(101)-oriented alpha-cristobalite SiO$_{2}$ with 4.9 Q3 Si-OH surface sites per nm², band of the symmetric Si-C stretch of CH3 bonded to Si (mixed with the symmetric Si-O stretch of O bonded to two Si; one mode per cell) at the reacting site before the step O-SiMe3* + SiH(NMe2)3 → O-SiH(NMe2)2* + SiMe3(NMe2) (earlier: SiMe3(NMe2) binds at O-H and loses NMe2 as HNMe2), 1.6 nm² surface cell / GGA-PBEsol (remark: not checked against measurements; less sure, as it couples to atoms that were held) / out-of-plane IR intensity per cell 5.6 km/mol
(2×1)-reconstructed Si(100) surface with each dimer atom capped by a single H, band of the skeletal bend at C bonded to three C and Ru (mixed with the skeletal bend at Ru bonded to five C and two Si; the lower in wavenumber of 2 such; one mode per cell) at the reacting site after the step Si-H* + Ru(EtCp)(dmpd) → Si-Ru(EtCp)* + Hdmpd (dmpd = 2,4-dimethylpentadienyl), 1.2 nm² surface cell / GGA-PBEsol (remark: not checked against measurements; the product may have lower forms) / out-of-plane IR intensity per cell 0.1 km/mol
hydroxylated monoclinic HfO2(-111), with 2.3 terminal OH and 2.3 bridging OH per nm², band of the Hf-O stretch of OH bonded to Hf and Zn (one mode per cell) at the reacting site after the step O-H* + ZnEt2 → O-ZnEt* + C2H6, 1.3 nm² cell / GGA-PBEsol (remark: not checked against measurements; the product may have lower forms) / out-of-plane IR intensity per cell 15 km/mol
β-phase Si$_{3}$N$_{4}$ (0001) surface with areal densities of 6.0 NH$_{2}$/nm² and 6.0 NH/nm², band of the rock of NH2 bonded to Si (3 modes per cell) at the reacting site before the step N-H* + Ru(EtCp)(dmpd) → N-Ru(EtCp)* + Hdmpd (dmpd = 2,4-dimethylpentadienyl), 1.5 nm² surface cell / rev-vdW-DF2 (remark: not checked against measurements) / out-of-plane IR intensity per cell 4.6 km/mol
a-InGaZnO$_{4}$ (6.9 OH/nm²), band of the bend of NH bonded to C and Si (mixed with the antisymmetric deformation of CH3 bonded to C; the higher in wavenumber of 2 such; one mode per cell) at the reacting site before the step O-H* + O-SiH2(NHtBu)* → (O)2SiH2* + tBuNH2 (earlier: SiH2(NHtBu)2 binds at O-H and loses NHtBu as tBuNH2), 1.2 nm² surface cell / r2SCAN+rVV10 (remark: not checked against measurements; one small patch, and a learned potential made the glass) / out-of-plane IR intensity per cell 0.1 km/mol